Simulation summary

[PBE] MgHfFe₂Pt₂ (Imm2), (001)-plane biaxial strain: +2%, cell clamped out of plane: nearest-neighbor distance averaged over all atoms = 2.659 angstrom, minimum distance from Pt to its nearest neighbors = 2.586 angstrom, first-shell Pt bond distance (max.) = 3.119 angstrom
[PBE] HfNb₅Ti₄Si₆ (Amm2), at the lattice parameters of HfZr₅Ti₄Si₆: nearest-neighbor distance averaged over all atoms = 2.676 angstrom, mean Nb-site bond distance (CN = 15) = 3.127 angstrom
[PBE] Al2B3N4P (Imm2), +2.25% shear strain between [001] and [100]: nearest-neighbor distance averaged over all atoms = 1.748 angstrom, minimum distance from B to its nearest neighbors = 1.657 angstrom, first-shell B bond distance (max.) = 1.905 angstrom
[PBE+D3(BJ)] PbHfCSn (Pmm2), on the lattice of PbVCSn: nearest-neighbor distance averaged over all atoms = 2.351 angstrom, mean Hf-site bond distance (CN = 2) = 2.070 angstrom
[rev-vdW-DF2] GeSb₂S₄, 2D slab, in-plane ε_xx = ε_yy = +0.5%: nearest-neighbor distance averaged over all atoms = 2.660 angstrom, vertical distance between the top and bottom atoms = 10.00 angstrom, minimum distance from Ge to its nearest neighbors = 2.515 angstrom, first-shell Ge bond distance (max.) = 2.515 angstrom
[PBEsol] CaCu5-type YCu5 (P6/mmm), on the lattice of CaCu5: nearest-neighbor distance averaged over all atoms = 2.538 angstrom, mean Y-site bond distance (CN = 18) = 3.107 angstrom
[PBEsol] CdP₂ (P4₃2₁2), at the lattice parameters of ZnP₂: nearest-neighbor distance averaged over all atoms = 2.195 angstrom, mean Cd-site bond distance (CN = 4) = 2.421 angstrom
[PBEsol] TaN (P6₃/mmc), at the lattice parameters of HfN: nearest-neighbor distance averaged over all atoms = 2.248 angstrom, mean Ta-site bond distance (CN = 6) = 2.248 angstrom
[PBE] rock-salt HfC (Fm-3m), +2% uniaxial strain along [001], other dimensions held: nearest-neighbor distance averaged over all atoms = 2.324 angstrom, minimum distance from Hf to its nearest neighbors = 2.324 angstrom, first-shell Hf bond distance (max.) = 2.370 angstrom
[PBE+D3(BJ)] ordered In₀.₇₅Ga₀.₂₅Se₀.₇₅S₀.₂₅ (P3m1), (0001)-plane biaxial strain: +1%, cell clamped out of plane: nearest-neighbor distance averaged over all atoms = 2.596 angstrom, minimum distance from In to its nearest neighbors = 2.559 angstrom, first-shell In bond distance (max.) = 2.803 angstrom
[PBE] full-Heusler NbFe₂Al (Fm-3m), (001)-plane biaxial strain: +1.5%, cell clamped out of plane: nearest-neighbor distance averaged over all atoms = 2.584 angstrom, minimum distance from Al to its nearest neighbors = 2.584 angstrom, first-shell Al bond distance (max.) = 2.584 angstrom
[r²SCAN] Ga₂Al₂GeO₈ (C2/m), at the lattice parameters of Ga₂Al₂SiO₈: nearest-neighbor distance averaged over all atoms = 1.780 angstrom, mean Ge-site bond distance (CN = 6) = 1.880 angstrom
[PBEsol] Mg₃CTe (Pm-3m), (001)-plane biaxial strain: +1.6%, cell clamped out of plane: nearest-neighbor distance averaged over all atoms = 2.434 angstrom, minimum distance from Te to its nearest neighbors = 3.179 angstrom, first-shell Te bond distance (max.) = 3.204 angstrom
[PBEsol] Ni3AgIn6 (P3m1), -3.6% biaxial strain in the (11-20) plane, other dimensions held: nearest-neighbor distance averaged over all atoms = 2.541 angstrom, minimum distance from Ag to its nearest neighbors = 2.682 angstrom, first-shell Ag bond distance (max.) = 2.974 angstrom
[PBEsol] ordered Si₀.₅Ge₀.₅ (Cm), under +2.25% shear between [001] and [010]: nearest-neighbor distance averaged over all atoms = 2.391 angstrom, minimum distance from Ge to its nearest neighbors = 2.396 angstrom, first-shell Ge bond distance (max.) = 2.454 angstrom
[PBEsol] ordered Si₀.₅Ge₀.₂₅Sn₀.₂₅ (R3m), under +3% shear between [11-20] and [0001]: nearest-neighbor distance averaged over all atoms = 2.446 angstrom, minimum distance from Si to its nearest neighbors = 2.397 angstrom, first-shell Si bond distance (max.) = 2.594 angstrom
[PBEsol] GaAs (P6₃mc), at the lattice parameters of GaP: nearest-neighbor distance averaged over all atoms = 2.354 angstrom, mean As-site bond distance (CN = 4) = 2.355 angstrom
[PBEsol] SrHfO₃ (R3m), at the lattice parameters of SrTiO₃: nearest-neighbor distance averaged over all atoms = 2.082 angstrom, mean Hf-site bond distance (CN = 6) = 1.951 angstrom
[r²SCAN] NbCrAlC (P-6m2), (11-20)-plane biaxial strain: +2.4%, cell clamped out of plane: nearest-neighbor distance averaged over all atoms = 2.250 angstrom, minimum distance from Nb to its nearest neighbors = 2.192 angstrom, first-shell Nb bond distance (max.) = 2.208 angstrom
[PBE] TiGeS2Se2, sheet: nearest-neighbor distance averaged over all atoms = 2.475 angstrom, vertical distance between the top and bottom atoms = 3.201 angstrom, a-axis length = 3.409 angstrom, b-axis length = 6.272 angstrom, mean Ti-site bond distance (CN = 6) = 2.523 angstrom
[r²SCAN] ordered In₀.₂₅Ga₀.₇₅As (Amm2), (001)-plane biaxial strain: +4.5%, cell clamped out of plane: nearest-neighbor distance averaged over all atoms = 2.548 angstrom, minimum distance from As to its nearest neighbors = 2.511 angstrom, first-shell As bond distance (max.) = 2.672 angstrom
[PBEsol] CoAl₂O₄ (Fd-3m) (remark: not the ground state; doubtful): nearest-neighbor distance averaged over all atoms = 1.922 angstrom, a-axis length = 8.095 angstrom [experiment: a = 8.106 Å (spinel)]
[PBE] monoclinic ZrO2 (P21/c), +1.6% biaxial strain in the (100) plane, other dimensions held: nearest-neighbor distance averaged over all atoms = 2.103 angstrom, minimum distance from Zr to its nearest neighbors = 2.070 angstrom, first-shell Zr bond distance (max.) = 2.383 angstrom
[PBEsol] Ta₂Mo₂Co₁₁Ni (Amm2), (001)-plane biaxial strain: -2.25%, cell clamped out of plane: nearest-neighbor distance averaged over all atoms = 2.412 angstrom, minimum distance from Ta to its nearest neighbors = 2.483 angstrom, first-shell Ta bond distance (max.) = 2.522 angstrom
[PBEsol] Li2TaNbO6 (R3), +2.25% shear strain between [11-20] and [0001]: nearest-neighbor distance averaged over all atoms = 1.925 angstrom, minimum distance from Nb to its nearest neighbors = 1.886 angstrom, first-shell Nb bond distance (max.) = 2.119 angstrom
[PBEsol] LiSrP (P-62m), at the lattice parameters of LiBaP: nearest-neighbor distance averaged over all atoms = 2.985 angstrom, mean Sr-site bond distance (CN = 15) = 3.519 angstrom
[PBE+D3(BJ)] NiPS₃ (C2/m), under +6.75% shear between [100] and [010]: nearest-neighbor distance averaged over all atoms = 2.103 angstrom, minimum distance from S to its nearest neighbors = 2.025 angstrom, first-shell S bond distance (max.) = 2.049 angstrom
[r²SCAN] ordered Ta₀.₅Nb₀.₅P (R-3m), at the lattice parameters of TaNbAs₂: nearest-neighbor distance averaged over all atoms = 2.617 angstrom, mean P-site bond distance (CN = 6) = 2.626 angstrom
[PBE] GaS, 2D slab, uniaxial strain of +0.5% in the sheet plane, transverse to the shortest primitive vector: nearest-neighbor distance averaged over all atoms = 2.372 angstrom, vertical distance between the top and bottom atoms = 4.664 angstrom, minimum distance from Ga to its nearest neighbors = 2.372 angstrom, first-shell Ga bond distance (max.) = 2.479 angstrom, transverse in-plane strain ε_trans = -0.129 %
[PBE] Ti₂Ru₃Al₃ (P-4m2), (100)-plane biaxial strain: +1.6%, cell clamped out of plane: nearest-neighbor distance averaged over all atoms = 2.684 angstrom, minimum distance from Ti to its nearest neighbors = 2.662 angstrom, first-shell Ti bond distance (max.) = 2.986 angstrom
[PBE+D3(BJ)] ordered GaSe₀.₅S₀.₅ (P-6m2), uniaxial strain ∥ [1-100]: +2%, transverse dimensions constant: nearest-neighbor distance averaged over all atoms = 2.423 angstrom, minimum distance from S to its nearest neighbors = 2.387 angstrom, first-shell S bond distance (max.) = 2.400 angstrom
[PBEsol] PbNbO₃ (Pm-3m), at the lattice parameters of CaNbO₃: nearest-neighbor distance averaged over all atoms = 2.152 angstrom, mean Pb-site bond distance (CN = 12) = 2.811 angstrom